DFT results

Hf1 N4 Nb2 Ta1 (P4mm, #99); DFT (PBEsol); average volume per atom 10.7 Å³ per atom
Ag1 Ca1 Mg1 Y1 (F4̄3m, #216), ε_[110] = +1.2%, uniaxial; HSE06 hybrid DFT; lowest zone-centre optic mode frequency (negative when imaginary) 64.77 1/cm